Calculated properties

C₂₀H₁₇ClN₂O₄ in P1, triclinic, at p = 8 GPa | r2SCAN+D3(BJ) (remark: doubtful) | harmonic mean of the directional hole effective masses: 2.039 mₑ